Computed values

With DFT (r2SCAN), we obtain for a (110) slab of RuMnTa₂ (P4/mmm, No. 123) (4.3 Å thin film) a density of states within about 0.2 eV of the Fermi energy of 0.841 states/eV per atom, a spin polarization near E_F of -38.80 % and a maximum local spin moment of 2.252 μ_B.

Calculations on a (110) slab of AgRuZrSc (P4mm, No. 99) (4.5 Å thin film) with vdW-DF3-opt1 yield a density of states within about 0.2 eV of the Fermi energy of 0.751 states/eV per atom.

With DFT (LDA), we obtain for the (110) surface of Zr3Fe2Ir (P4/mmm) (9.0 Å film) a density of states within about 0.2 eV of the Fermi energy of 1.047 states/eV per atom, a spin polarization near E_F of -33.95 % and a maximum local spin moment of 1.367 μ_B.

With hybrid DFT (HSE06), we obtain for Ta₂Hf₂C₃ (R3m, No. 160) a density of states within about 0.2 eV of the Fermi energy of 0.240 states/eV per atom.

Calculations on a (110) slab of Al₅Ni₂RhRu₂ (P4mm, No. 99) (8.4 Å thin film) with vdW-DF-C09 yield a density of states within about 0.2 eV of the Fermi energy of 0.576 states/eV per atom.

With DFT (PBEsol), we obtain for AuMg₂Sr (Cmcm, No. 63) a density of states within about 0.2 eV of the Fermi energy of 0.547 states/eV per atom, a Voigt–Reuss–Hill shear modulus of 20.46 GPa, a Hill-averaged Young's modulus of 52.33 GPa, a Poisson's ratio ν_H in the Hill approximation of 0.279, a polycrystalline longitudinal sound velocity of 3.501 km s⁻¹ and a v_t (polycrystal) of 1.940 km s⁻¹.

With DFT (PBEsol), we obtain for Sn₂Ir (Fm-3m, No. 225) a density of states within about 0.2 eV of the Fermi energy of 0.441 states/eV per atom and an average v_F of 7.568 10⁵ m/s.

Calculations on the (100) surface of CaAg2Zn2 (I4/mmm) (8.3 Å film) with DFT (r2SCAN) (remark: doubtful) yield a density of states within about 0.2 eV of the Fermi energy of 0.451 states/eV per atom.

Calculations on a (10-11) slab of Au₃Pt₂ (R-3m, No. 166) (9.8 Å thin film) with DFT (PBEsol) yield a density of states within about 0.2 eV of the Fermi energy of 0.687 states/eV per atom.

Calculations on a (110) slab of PtIr₅ (P4/mmm, No. 123) (5.8 Å thin film) with r2SCAN+SOC yield a density of states within about 0.2 eV of the Fermi energy of 1.254 states/eV per atom.

Calculations on the (100) surface of BaSrAl2 (Cmcm) (9.0 Å film) with DFT (PBEsol) yield a density of states within about 0.2 eV of the Fermi energy of 1.225 states/eV per atom.

With r2SCAN+D3(BJ)-ATM, we obtain for a (100) slab of Rh₅Ge₃ (Pbam, No. 55) (13.5 Å thin film) a density of states within about 0.2 eV of the Fermi energy of 0.618 states/eV per atom.

Calculations on a (001) slab of Al₂IrLa (Cmcm, No. 63) (14.6 Å thin film) with optB88-vdW yield a density of states within about 0.2 eV of the Fermi energy of 0.631 states/eV per atom.

With hybrid DFT (HSE06), we obtain for MoNb₃CN₂ (Immm, No. 71) a density of states within about 0.2 eV of the Fermi energy of 0.310 states/eV per atom.

Calculations on SnGe₃ (Imm2, No. 44) with DFT (PBEsol) yield a density of states within about 0.2 eV of the Fermi energy of 0.071 states/eV per atom.

Calculations on a (110) film of Ru4RhAl5 (about 9 Å thick ({310} on the underlying cubic axes), with In for the outermost Al) with optB88-vdW yield a density of states within about 0.2 eV of the Fermi energy of 0.839 states/eV per atom.

Calculations on a (001) slab of Sn₄Ag₃ (C2/m, No. 12) (16.6 Å thin film) with HSE12s (remark: doubtful) yield a density of states within about 0.2 eV of the Fermi energy of 0.341 states/eV per atom.

With DFT (PBEsol), we obtain for Pd4Au4Bi (I4/mmm) a density of states within about 0.2 eV of the Fermi energy of 0.365 states/eV per atom, a Voigt–Reuss–Hill shear modulus of 34.02 GPa, a Hill-averaged Young's modulus of 95.55 GPa, a C11 of 230.3 GPa, a C12 of 116.0 GPa and a C13 of 152.6 GPa.

Calculations on Co₃Cr (Pm-3m, No. 221) with DFT (PBEsol) (remark: doubtful) yield a density of states within about 0.2 eV of the Fermi energy of 1.191 states/eV per atom, an average v_F of 2.458 10⁵ m/s, a spin polarization near E_F of -35.14 % and a maximum local spin moment of 1.250 μ_B.

With optPBE-vdW, we obtain for a (010)-oriented film of Co₃IrRu (ca. 7 Å thick, in the ordered crystal's own setting, outermost Co sites occupied by Rh) a density of states within about 0.2 eV of the Fermi energy of 1.543 states/eV per atom, a spin polarization near E_F of -0.05 % and a maximum local spin moment of 0.973 μ_B.

Calculations on a (001) slab of Rh₃Sr₂Sb₄ (Fmmm, No. 69) (6.6 Å thin film) with DFT (r2SCAN) yield a density of states within about 0.2 eV of the Fermi energy of 0.746 states/eV per atom.

Calculations on WReS2Se2 (Cm) with rev-vdW-DF2 yield a density of states within about 0.2 eV of the Fermi energy of 0.425 states/eV per atom.

Calculations on a (110) slab of Ti₄HfC₅ (C2/m, No. 12) (8.8 Å thin film) with DFT (PBEsol) yield a density of states within about 0.2 eV of the Fermi energy of 0.241 states/eV per atom.

Calculations on a (10-10) slab of In₃Sb₂ (P-3m1, No. 164) (8.5 Å thin film) with MGGAC yield a density of states within about 0.2 eV of the Fermi energy of 0.366 states/eV per atom.